{"formula": "InGaSSe", "sg": "R3m", "case": "ultrathin sheet, number of layers: 4", "xc": "LDA", "remark": "doubtful", "conduction band minimum below the vacuum level [eV]": 5.90}
{"formula": "VCr2O6", "sg": "P42/mnm", "case": "(001) slab, thickness t = 4.3 Å", "xc": "PBEsol", "vacuum work function [eV]": 4.60}
{"formula": "In2Al2P3Sb", "sg": "Pm", "xc": "PW91", "calculated largest Eg near the Fermi energy [eV]": 0.727, "calculated E_gap (HOMO-LUMO) [eV]": 0.727}
{"formula": "stannic sulfide", "case": "neutral sulfur-on-tin antisite in a sheet, 36-atom supercell", "xc": "HSE06", "VBM depth below vacuum [eV]": 7.09}
{"formula": "TaVO5", "sg": "P21/m", "case": "(010) surface, 5.6 Å film", "xc": "PBE+U", "remark": "doubtful: it includes the strain energy of another functional's geometry", "E_surf [J m-2]": 0.53}
{"formula": "TiMo", "sg": "Cmmm", "case": "(010) slab, thickness t = 9.2 Å", "xc": "PBEsol", "near-Fermi-level density of states (DOS, window half-width ≈ 0.2 eV) [states/eV per atom]": 1.031}
{"formula": "ordered Al0.25Ga0.75P", "sg": "P-43m", "xc": "optB88-vdW", "E_mix (ref. GaP and AlP, both F-43m) [meV per atom]": 2.500}
{"formula": "LuGa3", "sg": "Pm-3m", "case": "(111) surface, 4.8 Å film", "xc": "LDA", "remark": "doubtful", "near-Fermi-level density of states (DOS, window half-width ≈ 0.2 eV) [states/eV per atom]": 0.601}
{"formula": "ordered Ta0.5Nb0.5P", "sg": "Imm2", "case": "neutral phosphorus vacancy (next to 4 Nb and 2 Ta), -2% biaxial strain in the (001) plane ({001} in the parent tetragonal cell), 36-atom supercell, referenced to the pure elements", "xc": "PET-OMat-S+D3(BJ) (machine-learned potential)", "ΔEf [eV]": 4.45}
{"formula": "IrPt", "sg": "R-3m", "xc": "LDA", "formation energy per atom [eV atom⁻¹]": 0.08}
{"formula": "HfZrTiN3", "sg": "C2", "case": "sulfur substituting for nitrogen (site 3 of 3), 1 in every 15 substituted", "xc": "WC", "near-Fermi-level density of states (DOS, window half-width ≈ 0.4 eV) [states/eV per atom]": 0.396}
{"formula": "Si7C", "sg": "P3m1", "xc": "PBE", "mean atomic volume [A^3/atom]": 17.9}
{"formula": "Sr4Zr3TiO12", "sg": "Im-3m", "xc": "rigid-ion Morse (force field)", "remark": "doubtful: the cell and its end members may not have kept one structure", "E_mix (ref. SrTiO3 and SrZrO3, both Pm-3m) [meV per atom]": 9.324}
{"formula": "Sn2Si3Ge5", "sg": "C2", "xc": "PBEsol", "Si–neighbour distance averaged over the 4 closest atoms [Å]": 2.410}
{"formula": "D022 VNi3", "sg": "I4/mmm", "case": "(100) slab, thickness t = 7.0 Å", "xc": "PBE", "remark": "doubtful: it includes the strain energy of another functional's geometry", "E_surf [J m-2]": 2.69}
{"formula": "Sc2InN3", "case": "(001)-oriented film, thickness ≈ 10 Å, indexed as {110} in the underlying cubic cell, Y substituted for the outermost Sc", "xc": "PBEsol", "mean nearest-neighbour distance [Å]": 2.207, "thickness between the outermost atoms [Å]": 8.160, "distance from a substituted site to the nearest host atom in the film [Å]": 2.245}
{"formula": "InBAs2", "sg": "P3m1", "xc": "PBEsol", "mean atomic volume [A^3/atom]": 20.2}
{"formula": "beta-CdH2O2", "case": "ultrathin sheet, 1-layer-thick film", "xc": "r2SCAN", "conduction band minimum below the vacuum level [eV]": 1.75}
{"formula": "alpha-GeTe", "sg": "R3m", "case": "neutral Ge-on-Te antisite, under +1.6% of biaxial strain in the (0001) plane, 32-atom cell, Ge-rich", "xc": "SevenNet-0 (machine-learned potential)", "ΔEf [eV]": 0.82}
{"formula": "ordered CdSe0.5Te0.5", "sg": "P3m1", "xc": "PW91", "calculated largest Eg near the Fermi energy [eV]": 0.210, "calculated E_gap (HOMO-LUMO) [eV]": 0.210}
{"formula": "hcp elemental thallium", "case": "(0001) slab, thickness t = 13.9 Å", "xc": "PBE", "E_surf [J m-2]": 0.29, "observed": "Tl (phase not stated): mean surface energy 0.562 J/m² (545 K, in vacuum or argon)"}
{"formula": "Hf2TiN3", "sg": "P2/m", "case": "carbon substituting for nitrogen (site 4 of 4), 1 in every 12 substituted", "xc": "PBE", "unit cell dimension a [Å]": 5.481, "lattice parameter b [Å]": 3.164, "cell parameter along the c axis [Å]": 7.713, "average of the 6 shortest interatomic distances from the doping site [Å]": 2.167, "relative variation of the volume per atom [%]": 0.662}
{"formula": "La2TeSO2", "sg": "Aem2", "xc": "PBE", "mean atomic volume [A^3/atom]": 21.7}
{"formula": "ThRhAl", "sg": "P31m", "case": "cobalt substituting for rhodium (next to 6 Al and 3 Th), 1 in every 9 substituted", "xc": "r2SCAN", "unit cell dimension a [Å]": 7.152, "cell parameter along the c axis [Å]": 4.137, "average of the 9 shortest interatomic distances from the doping site [Å]": 2.711, "relative variation of the volume per atom [%]": -0.790}